At the r2SCAN+rVV10 level, NiPdSb6 (#12) shows a modulus of elasticity in shear of 35 GPa and a Young's modulus of 91 GPa.
According to DFT-r2SCAN, SrY15Pt16P16 (Fmm2) has a modulus of elasticity in shear of 53 GPa and a Young's modulus of 139 GPa.
According to DFT-r2SCAN, Ag6MgS4 (#137) has a formation energy from the elements of -0.4 eV/atom.
At the DD-r2SCANH with spin-orbit coupling level, NaGe3P3 (#26) shows a difference between the lowest direct and fundamental band gaps (E_dir − Eg) in DD-r2SCANH of 0.32 eV.
According to r2SCAN+rVV10, Sr3Ga2O6 (#139) has an equilibrium crystal shape (ECS) elongation of 1, a Wulff shape flatness of 1.137, an area fraction of the dominant facet family in the Wulff shape of 35 %, a weighted surface energy γ̄ (Wulff shape) of 1.09 J m⁻², a formation energy E_f of 5 nm NPs of -2.599 eV/atom and an equilibrium morphology sphericity of 0.92.
At the DFT-r2SCAN level, the (100) surface of Ca5Sn3O (I4/mcm) shows a WF of 3.1 eV.
At the DFT-HSE06 level, cubic BaZrO3 shows a calculated band-gap energy of 4.7 eV. As measured, it has a band gap of 5.3 eV (cubic perovskite).
At the RPBE level, Co3Ir7(11-2) surface (#12) shows an energy of hydrogen adsorption with the revised Perdew–Burke–Ernzerhof (RPBE) functional of -0.394 eV.